Formula	Case	Theory	Remark	Result
a-InGaZnO (In:Ga:Zn = 2:1:1)	O atom (neighbours Zn at 2.02 Å (which has 4 O), In at 2.08 Å (4 O), In at 2.11 Å (4 O), In at 2.25 Å (6 O); 2.39 Å from the defect) at an O vacancy (charge +1; the missing O was bonded to 3 In and 1 Zn; nearest metals In at 1.4 Å, In at 2.5 Å, In at 2.6 Å, Zn at 2.6 Å and Zn at 3.6 Å)	HSE06 on r²SCAN geometries	a learned potential made the glass; it may ionize in a larger cell; this form is never the stable one in HSE06	s-like net spin within the atom's PAW radius 0.012 electrons; n_p↑ − n_p↓ within the atomic PAW sphere 0.050 electrons
a-InGaZnO (In:Ga:Zn = 5:1:6)	Zn atom (neighbours O at 1.92, 1.98 and 1.99 Å; H at 1.71 Å; nearest metal Zn at 3.01 Å; 1.71 Å from the defect) at an O vacancy holding two H (charge +1; as two H on metals; the missing O was bonded to 4 Zn; nearest metals Zn at 1.8 Å, Zn at 1.9 Å, Zn at 1.9 Å, Zn at 2.1 Å and Ga at 3.5 Å)	HSE06 on r²SCAN geometries	a learned potential made the glass; the structure isn't a minimum in HSE06; this form is never the stable one in HSE06	s-like net spin within the atom's PAW radius 0.004 electrons; n_p↑ − n_p↓ within the atomic PAW sphere 0.014 electrons; d-orbital spin population in the atom's PAW sphere 0.017 electrons
amorphous oxide of In and Ga in the atomic ratio 1:1	O atom (neighbours Ga at 1.89 Å (which has 4 O), Ga at 1.95 Å (4 O), Ga at 2.00 Å (5 O); 2.4 Å from the defect) at an O vacancy holding two H (charge +1; as H2; the missing O was bonded to 3 Ga; nearest metals Ga at 1.8 Å, Ga at 2.2 Å, Ga at 2.3 Å, Ga at 3.3 Å and In at 3.4 Å)	HSE06 on r²SCAN geometries	a learned potential made the glass; it may ionize in a larger cell; this form is never the stable one in HSE06	s-like net spin within the atom's PAW radius 0.006 electrons; n_p↑ − n_p↓ within the atomic PAW sphere 0.027 electrons
a-InGaZnO (In:Ga:Zn = 1:1:2)	In atom (neighbours O at 2.07, 2.07 and 2.12 Å; nearest metal Zn at 2.99 Å; 3.38 Å from the defect) with the most spin in its sphere at an O vacancy holding one H (charge 0; as H on metal; the missing O was bonded to 3 In and 1 Zn; nearest metals Zn at 1.9 Å, In at 2.2 Å, In at 2.8 Å, In at 3.4 Å and Zn at 3.8 Å)	r2SCAN	a learned potential made the glass; this form is never the stable one in HSE06	s-like net spin within the atom's PAW radius 0.120 electrons; n_p↑ − n_p↓ within the atomic PAW sphere 0.088 electrons; d-orbital spin population in the atom's PAW sphere 0.004 electrons
amorphous InGaZnO4 (cooled at 270 K/ps)	O atom (neighbours Zn at 1.95 Å (which has 4 O), In at 2.10 Å (5 O), In at 2.20 Å (6 O); H at 2.30 Å; 2.3 Å from the defect) at interstitial H (charge 0; as H on metal; nearest metals Zn at 1.8 Å, Zn at 2.0 Å, In at 2.3 Å, Ga at 2.7 Å and Ga at 3.1 Å)	HSE06 on r²SCAN geometries	a learned potential made the glass; this form is never the stable one in HSE06	s-like net spin within the atom's PAW radius 0.006 electrons; n_p↑ − n_p↓ within the atomic PAW sphere 0.199 electrons
amorphous oxide of Ga and Zn in the atomic ratio 5:1	Ga atom (neighbours O at 1.85, 1.92, 1.93, 1.98 and 2.02 Å; nearest metal Ga at 2.79 Å; 4.83 Å from the defect) at an O vacancy (charge +1; the missing O was bonded to 3 Ga and 1 Zn; nearest metals Ga at 1.6 Å, Ga at 1.9 Å, Zn at 2.6 Å, Ga at 2.8 Å and Ga at 3.6 Å)	r2SCAN	a learned potential made the glass; this form is never the stable one in HSE06	s-like net spin within the atom's PAW radius 0.001 electrons; n_p↑ − n_p↓ within the atomic PAW sphere 0.001 electrons; d-orbital spin population in the atom's PAW sphere 0.001 electrons
amorphous oxide of In and Ga in the atomic ratio 2:1	O atom (neighbours Ga at 1.85 Å (which has 4 O), Ga at 1.86 Å (3 O), In at 2.14 Å (5 O); 3.01 Å from the defect) at an O vacancy (charge +1; the missing O was bonded to 1 In and 2 Ga; nearest metals Ga at 2.1 Å, Ga at 2.5 Å, In at 2.6 Å, In at 3.3 Å and Ga at 3.3 Å)	HSE06 on r²SCAN geometries	a learned potential made the glass; it may ionize in a larger cell; this form is never the stable one in HSE06	s-like net spin within the atom's PAW radius 0.009 electrons; n_p↑ − n_p↓ within the atomic PAW sphere 0.027 electrons
amorphous In-Ga-Zn oxide (In:Ga:Zn = 2:3:1)	In atom (neighbours O at 2.09, 2.13, 2.15, 2.24, 2.26 and 2.31 Å; nearest metal In at 3.25 Å; 3.88 Å from the defect) at an O vacancy (charge +1; the missing O was bonded to 1 In, 1 Ga and 1 Zn; nearest metals Ga at 1.7 Å, Zn at 2.0 Å, In at 2.1 Å, In at 3.2 Å and Zn at 3.5 Å)	r2SCAN	a learned potential made the glass; this form is never the stable one in HSE06	s-like net spin within the atom's PAW radius 0.002 electrons; n_p↑ − n_p↓ within the atomic PAW sphere 0.002 electrons; d-orbital spin population in the atom's PAW sphere 0.001 electrons
amorphous oxide of Ga and Zn in the atomic ratio 1:5	Ga atom (neighbours O at 1.83, 1.86, 1.87 and 1.97 Å; nearest metal Zn at 2.99 Å; 4.58 Å from the defect) at an O vacancy (charge +1; the missing O was bonded to 1 Ga and 2 Zn; nearest metals Ga at 1.8 Å, Zn at 1.8 Å, Zn at 1.8 Å, Zn at 3.1 Å and Zn at 3.4 Å)	LAK on r²SCAN geometries	a learned potential made the glass; this form is never the stable one in HSE06	s-like net spin within the atom's PAW radius 0.005 electrons; n_p↑ − n_p↓ within the atomic PAW sphere 0.005 electrons; d-orbital spin population in the atom's PAW sphere 0.001 electrons
a-InGaZnO (In:Ga:Zn = 1:3:2)	O atom (neighbours Zn at 1.90 Å (which has 4 O), Ga at 1.91 Å (4 O), Ga at 1.93 Å (4 O); 1.77 Å from the defect) at an O vacancy (charge +1; the missing O was bonded to 2 Ga and 1 Zn; nearest metals Ga at 1.7 Å, Ga at 1.7 Å, Zn at 2.6 Å, Ga at 3.3 Å and Zn at 3.5 Å)	LAK on r²SCAN geometries	a learned potential made the glass; this form is never the stable one in HSE06	s-like net spin within the atom's PAW radius 0.010 electrons; n_p↑ − n_p↓ within the atomic PAW sphere 0.059 electrons
amorphous In-Ga-Zn oxide (In:Ga:Zn = 1:3:6)	In atom (neighbours O at 2.05, 2.09, 2.14, 2.18 and 2.20 Å; nearest metal Zn at 2.92 Å; 5.15 Å from the defect) at an O vacancy (charge +1; the missing O was bonded to 1 In, 2 Ga and 1 Zn; nearest metals Ga at 1.7 Å, Zn at 2.2 Å, In at 2.6 Å, Ga at 2.8 Å and Ga at 3.1 Å)	HSE06 on r²SCAN geometries	a learned potential made the glass; this form is never the stable one in HSE06	s-like net spin within the atom's PAW radius 0.002 electrons; n_p↑ − n_p↓ within the atomic PAW sphere 0.001 electrons; d-orbital spin population in the atom's PAW sphere 0.001 electrons
amorphous oxide of In and Zn in the atomic ratio 1:3	H atom (neighbours Zn at 1.63 Å (which has 3 O), Zn at 1.70 Å (3 O); nearest O at 2.42 and 2.44 Å) at interstitial H (charge 0; as H on metal; nearest metals Zn at 1.6 Å, Zn at 1.7 Å, Zn at 2.8 Å, In at 2.9 Å and Zn at 3.4 Å)	HSE06 on r²SCAN geometries	a learned potential made the glass; the structure isn't a minimum in HSE06; this form is never the stable one in HSE06	s-like net spin within the atom's PAW radius 0.112 electrons
amorphous In-Ga-Zn oxide (In:Ga:Zn = 1:2:1)	In atom (neighbours O at 2.05, 2.24, 2.26, 2.29 and 2.57 Å; nearest metal Ga at 2.90 Å; 1.96 Å from the defect) with the most spin in its sphere at an O vacancy (charge +1; the missing O was bonded to 3 In; nearest metals In at 2.0 Å, In at 2.2 Å, In at 2.8 Å, Ga at 3.3 Å and Ga at 3.9 Å)	LAK on r²SCAN geometries	a learned potential made the glass; this form is never the stable one in HSE06	s-like net spin within the atom's PAW radius 0.096 electrons; n_p↑ − n_p↓ within the atomic PAW sphere 0.058 electrons; d-orbital spin population in the atom's PAW sphere 0.005 electrons
amorphous In-Zn oxide (In:Zn = 2:1)	O atom (neighbours In at 2.10 Å (which has 6 O), Zn at 2.11 Å (5 O), In at 2.12 Å (6 O), In at 2.23 Å (4 O); 2.9 Å from the defect) at an O vacancy (charge +1; the missing O was bonded to 2 In and 1 Zn; nearest metals Zn at 2.0 Å, In at 2.0 Å, In at 2.0 Å, In at 3.6 Å and Zn at 3.6 Å)	r2SCAN	a learned potential made the glass; the structure isn't a minimum in HSE06; it may ionize in a larger cell; this form is never the stable one in HSE06	s-like net spin within the atom's PAW radius 0.008 electrons; n_p↑ − n_p↓ within the atomic PAW sphere 0.065 electrons
amorphous In-Ga-Zn oxide (In:Ga:Zn = 1:1:4)	Zn atom (neighbours O at 1.93, 1.93 and 2.04 Å; nearest metal Zn at 2.95 Å; 1.99 Å from the defect) at an O vacancy (charge +1; the missing O was bonded to 2 In and 2 Zn; nearest metals In at 1.7 Å, Zn at 2.0 Å, Zn at 2.3 Å, Ga at 3.0 Å and In at 3.1 Å)	LAK on r²SCAN geometries	a learned potential made the glass; this form is never the stable one in HSE06	s-like net spin within the atom's PAW radius 0.013 electrons; n_p↑ − n_p↓ within the atomic PAW sphere 0.021 electrons; d-orbital spin population in the atom's PAW sphere 0.015 electrons
amorphous oxide of Ga and Zn in the atomic ratio 2:1	Ga atom (neighbours O at 1.86, 1.88, 1.93 and 1.97 Å; nearest metal Ga at 2.77 Å; 2.04 Å from the defect) at an O vacancy (charge +1; the missing O was bonded to 2 Ga and 2 Zn; nearest metals Ga at 1.8 Å, Ga at 2.0 Å, Zn at 2.5 Å, Zn at 2.5 Å and Zn at 2.8 Å)	r2SCAN	a learned potential made the glass; this form is never the stable one in HSE06	s-like net spin within the atom's PAW radius 0.036 electrons; n_p↑ − n_p↓ within the atomic PAW sphere 0.036 electrons; d-orbital spin population in the atom's PAW sphere 0.011 electrons
amorphous oxide of Ga and Zn in the atomic ratio 1:1	Ga atom (neighbours O at 1.80, 1.83, 1.91 and 1.96 Å; nearest metal Zn at 2.83 Å; 3.11 Å from the defect) at an O vacancy (charge +1; the missing O was bonded to 1 Ga and 3 Zn; nearest metals Zn at 1.6 Å, Zn at 1.7 Å, Zn at 2.4 Å, Ga at 3.1 Å and Ga at 3.3 Å)	HSE06 on r²SCAN geometries	a learned potential made the glass; this form is never the stable one in HSE06	s-like net spin within the atom's PAW radius 0.002 electrons; n_p↑ − n_p↓ within the atomic PAW sphere 0.000 electrons; d-orbital spin population in the atom's PAW sphere 0.000 electrons
amorphous In-Ga-Zn oxide (In:Ga:Zn = 4:1:1)	O atom (neighbours Zn at 1.94 Å (which has 4 O), Zn at 2.00 Å (4 O), Zn at 2.16 Å (5 O), In at 2.18 Å (6 O); H at 2.21 Å; 2.21 Å from the defect) with the most spin in its sphere at interstitial H (charge 0; as H on metal; nearest metals Zn at 1.7 Å, In at 2.7 Å, In at 2.7 Å, In at 2.8 Å and In at 3.0 Å)	HSE06 on r²SCAN geometries	a learned potential made the glass; this form is never the stable one in HSE06	s-like net spin within the atom's PAW radius 0.007 electrons; n_p↑ − n_p↓ within the atomic PAW sphere 0.244 electrons
amorphous Ga2O3	Ga atom (neighbours O at 1.87, 1.87, 1.88 and 1.91 Å; nearest metal Ga at 2.91 Å; 5.19 Å from the defect) at interstitial H (charge 0; as a hydroxyl; nearest metals Ga at 2.2 Å, Ga at 2.6 Å, Ga at 2.7 Å, Ga at 2.7 Å and Ga at 2.7 Å)	LAK on r²SCAN geometries	a learned potential made the glass; this form is never the stable one in HSE06	s-like net spin within the atom's PAW radius 0.002 electrons; n_p↑ − n_p↓ within the atomic PAW sphere 0.001 electrons; d-orbital spin population in the atom's PAW sphere 0.001 electrons
amorphous Ga-Zn oxide (Ga:Zn = 1:2)	Zn atom (neighbours O at 1.92, 1.99, 2.02 and 2.04 Å; H at 1.74 Å; nearest metal Zn at 2.82 Å; 1.74 Å from the defect) at interstitial H (charge 0; as H on metal; nearest metals Zn at 1.7 Å, Zn at 1.8 Å, Zn at 1.9 Å, Zn at 2.8 Å and Zn at 3.5 Å)	LAK on r²SCAN geometries	a learned potential made the glass; the structure isn't a minimum in HSE06; this form is never the stable one in HSE06	s-like net spin within the atom's PAW radius -0.008 electrons; n_p↑ − n_p↓ within the atomic PAW sphere -0.007 electrons; d-orbital spin population in the atom's PAW sphere 0.059 electrons
a-InGaZnO (In:Ga:Zn = 4:2:3)	In atom (neighbours O at 2.05, 2.11, 2.11, 2.19 and 2.55 Å; nearest metal Zn at 3.05 Å; 4.22 Å from the defect) at an O vacancy (charge +1; the missing O was bonded to 1 In, 1 Ga and 1 Zn; nearest metals Ga at 1.7 Å, Zn at 1.9 Å, In at 2.1 Å, In at 3.2 Å and Ga at 3.3 Å)	HSE06 on r²SCAN geometries	a learned potential made the glass; this form is never the stable one in HSE06	s-like net spin within the atom's PAW radius 0.002 electrons; n_p↑ − n_p↓ within the atomic PAW sphere 0.000 electrons; d-orbital spin population in the atom's PAW sphere 0.000 electrons
amorphous In-Zn oxide (In:Zn = 1:2)	H atom (neighbours Zn at 1.82 Å (which has 3 O), In at 1.95 Å (4 O), In at 2.17 Å (5 O); nearest O at 2.73 and 2.76 Å) at an O vacancy holding two H (charge +1; as two H on metals; the missing O was bonded to 2 In and 2 Zn; nearest metals Zn at 1.9 Å, In at 2.1 Å, In at 2.3 Å, Zn at 3.0 Å and Zn at 3.4 Å)	LAK on r²SCAN geometries	a learned potential made the glass; this form is never the stable one in HSE06	s-like net spin within the atom's PAW radius 0.005 electrons
amorphous oxide of In and Zn in the atomic ratio 1:1	H atom (neighbours In at 1.83 Å (which has 4 O), In at 2.12 Å (5 O); nearest O at 2.71 and 2.72 Å) at an O vacancy holding two H (charge +1; as two H on metals; the missing O was bonded to 2 In and 1 Zn; nearest metals Zn at 1.8 Å, In at 2.1 Å, In at 2.2 Å, In at 3.2 Å and In at 3.4 Å)	HSE06 on r²SCAN geometries	a learned potential made the glass; the structure isn't a minimum in HSE06; this form is never the stable one in HSE06	s-like net spin within the atom's PAW radius 0.031 electrons
amorphous oxide of In and Ga in the atomic ratio 1:2	O atom (neighbours Ga at 1.82 Å (which has 4 O), Ga at 1.98 Å (5 O), In at 2.11 Å (5 O); 2.43 Å from the defect) at an O vacancy (charge +1; the missing O was bonded to 1 In and 2 Ga; nearest metals Ga at 1.8 Å, Ga at 2.0 Å, In at 2.3 Å, In at 3.3 Å and Ga at 3.5 Å)	LAK on r²SCAN geometries	a learned potential made the glass; it may ionize in a larger cell; this form is never the stable one in HSE06	s-like net spin within the atom's PAW radius 0.009 electrons; n_p↑ − n_p↓ within the atomic PAW sphere 0.044 electrons